DFT results

Q: What does r2SCAN give for a Ga atom (with a share of the trapped electrons; neighbours O at 1.89, 1.97 and 2.03 Å; nearest metal Zn at 2.46 Å; 2.71 Å from the defect) at interstitial H (charge -1; as a hydroxyl; nearest metals In at 2.6 Å, In at 2.6 Å, Ga at 2.7 Å, Ga at 2.8 Å and In at 2.8 Å) in amorphous InGaZnO4 with a low mass density of 5.24 g cm⁻³ (remark: a learned potential made the glass; metals trap two of the electrons, and in HSE06 such forms are almost never as stable as charge +1)?
A: The ns(defect) − ns(no defect) within the same atom's sphere is 0.16.

Task: estimate the r2SCAN result for a Ga atom (with a share of the trapped electrons; neighbours O at 1.90, 1.95 and 2.06 Å; nearest metal Ga at 2.63 Å; 1.64 Å from the defect) at an O vacancy (charge 0; the missing O was bonded to 2 Ga; nearest metals Ga at 1.3 Å, Ga at 1.6 Å, Ga at 3.0 Å, Ga at 3.5 Å and Ga at 3.7 Å) in amorphous Ga2O3 (remark: a learned potential made the glass; includes a lasting rearrangement of the glass).
Answer: ns(defect) − ns(no defect) within the same atom's sphere 0.09

Task: estimate the r2SCAN result for a Ga atom (with a share of the trapped electrons; neighbours O at 1.90, 1.98, 2.01 and 2.11 Å; nearest metal Ga at 2.61 Å; 1.56 Å from the defect) at an O vacancy (charge 0; the missing O was bonded to 3 Ga; nearest metals Ga at 1.4 Å, Ga at 1.6 Å, Ga at 2.3 Å, Ga at 3.4 Å and Zn at 3.4 Å) in Ga-Zn-O in the amorphous phase (Ga:Zn at. ratio 2:1) (remark: a learned potential made the glass).
Answer: ns(defect) − ns(no defect) within the same atom's sphere 0.07

Q: What does r2SCAN give for an In atom (with a share of the trapped electrons; neighbours O at 2.13, 2.15, 2.19 and 2.31 Å; nearest metal Zn at 2.72 Å; 4.12 Å from the defect) at interstitial H (charge -1; as a hydroxyl; nearest metals Zn at 2.5 Å, In at 2.6 Å, Zn at 2.6 Å, Zn at 2.9 Å and Zn at 3.0 Å) in amorphous mixed oxide of indium, gallium and zinc in the atomic proportions 1:1:2 (remark: a learned potential made the glass; it may ionize in a larger cell; metals trap two of the electrons, and in HSE06 such forms are almost never as stable as charge +1; includes a lasting rearrangement of the glass)?
A: The ns(defect) − ns(no defect) within the same atom's sphere is 0.15.

Task: estimate the r2SCAN result for an In atom (with a share of the trapped electrons; neighbours O at 2.10, 2.18, 2.21 and 2.22 Å; nearest metal Ga at 2.91 Å; 4.66 Å from the defect) at interstitial H (charge -1; as a hydroxyl; nearest metals Ga at 2.4 Å, Zn at 2.5 Å, Ga at 2.8 Å, Ga at 2.9 Å and In at 3.0 Å) in amorphous mixed oxide of indium, gallium and zinc in the atomic proportions 4:2:3 (remark: a learned potential made the glass; it may ionize in a larger cell; metals trap two of the electrons, and in HSE06 such forms are almost never as stable as charge +1; includes a lasting rearrangement of the glass).
Answer: ns(defect) − ns(no defect) within the same atom's sphere 0.09

Q: What does r2SCAN give for an In atom (with a share of the trapped electrons; neighbours O at 2.16, 2.22, 2.25, 2.27 and 2.61 Å; nearest metal In at 2.73 Å; 5.83 Å from the defect) at an O vacancy holding one H (charge -1; as H on metal; the missing O was bonded to 3 In and 1 Zn; nearest metals Zn at 1.6 Å, In at 2.1 Å, In at 2.2 Å, In at 3.6 Å and In at 3.7 Å) in amorphous In-Ga-Zn oxide (In:Ga:Zn = 4:1:1) (remark: a learned potential made the glass; it may ionize in a larger cell; metals trap two of the electrons, and in HSE06 such forms are almost never as stable as charge +1; includes a lasting rearrangement of the glass)?
A: The ns(defect) − ns(no defect) within the same atom's sphere is 0.07.

Task: estimate the r2SCAN result for a Zn atom (with a share of the trapped electrons; neighbours O at 2.00, 2.01 and 2.28 Å; nearest metal Zn at 2.59 Å; 1.69 Å from the defect) at an O vacancy (charge 0; the missing O was bonded to 1 In and 3 Zn; nearest metals Zn at 1.7 Å, Zn at 1.9 Å, In at 2.2 Å, Zn at 2.4 Å and Zn at 3.1 Å) in In-Zn-O in the amorphous phase (In:Zn at. ratio 1:3) (remark: a learned potential made the glass; it may ionize in a larger cell).
Answer: ns(defect) − ns(no defect) within the same atom's sphere 0.09

Q: What does r2SCAN give for a Ga atom (with a share of the trapped electrons; neighbours O at 1.88, 1.92 and 2.00 Å; nearest metal In at 2.82 Å; 1.39 Å from the defect) at an O vacancy (charge 0; the missing O was bonded to 1 In, 1 Ga and 1 Zn; nearest metals Ga at 1.4 Å, In at 1.8 Å, Zn at 2.5 Å, In at 3.5 Å and In at 3.5 Å) in amorphous In-Ga-Zn oxide (In:Ga:Zn = 1:1:4) (remark: a learned potential made the glass)?
A: The ns(defect) − ns(no defect) within the same atom's sphere is 0.11.

Q: What does r2SCAN give for an In atom (with a share of the trapped electrons; neighbours O at 2.16, 2.17 and 2.25 Å; nearest metal In at 2.93 Å; 4.36 Å from the defect) at interstitial H (charge -1; as a hydroxyl; nearest metals Zn at 2.5 Å, In at 2.6 Å, In at 2.7 Å, Zn at 2.8 Å and In at 2.8 Å) in In-Zn-O in the amorphous phase (In:Zn at. ratio 1:1) (remark: a learned potential made the glass; it may ionize in a larger cell; metals trap two of the electrons, and in HSE06 such forms are almost never as stable as charge +1; includes a lasting rearrangement of the glass)?
A: The ns(defect) − ns(no defect) within the same atom's sphere is 0.18.

Task: estimate the r2SCAN result for a Ga atom (with a share of the trapped electrons; neighbours O at 1.88, 1.88 and 1.89 Å; nearest metal In at 2.67 Å; 1.57 Å from the defect) at an O vacancy (charge 0; the missing O was bonded to 1 In, 2 Ga and 1 Zn; nearest metals Ga at 1.6 Å, In at 1.6 Å, Zn at 1.9 Å, Ga at 3.2 Å and Ga at 3.2 Å) in amorphous In-Ga-Zn oxide (In:Ga:Zn = 1:2:1) (remark: a learned potential made the glass; includes a lasting rearrangement of the glass).
Answer: ns(defect) − ns(no defect) within the same atom's sphere 0.10

Q: What does r2SCAN give for a Ga atom (with a share of the trapped electrons; neighbours O at 1.90, 1.90 and 1.92 Å; nearest metal Ga at 2.56 Å; 1.35 Å from the defect) at an O vacancy (charge 0; the missing O was bonded to 4 Ga; nearest metals Ga at 1.3 Å, Ga at 1.6 Å, Ga at 2.3 Å, Ga at 2.3 Å and Ga at 3.4 Å) in In-Ga-O in the amorphous phase (In:Ga at. ratio 1:5) (remark: a learned potential made the glass)?
A: The ns(defect) − ns(no defect) within the same atom's sphere is 0.15.

Task: estimate the r2SCAN result for an In atom (with a share of the trapped electrons; neighbours O at 2.13, 2.21 and 2.46 Å; nearest metal Ga at 2.89 Å; 3.28 Å from the defect) at interstitial H (charge -1; as a hydroxyl; nearest metals Ga at 2.4 Å, Zn at 2.6 Å, In at 2.7 Å, Ga at 2.8 Å and In at 2.9 Å) in amorphous mixed oxide of indium, gallium and zinc in the atomic proportions 3:2:1 (remark: a learned potential made the glass; it may ionize in a larger cell; metals trap two of the electrons, and in HSE06 such forms are almost never as stable as charge +1).
Answer: ns(defect) − ns(no defect) within the same atom's sphere 0.26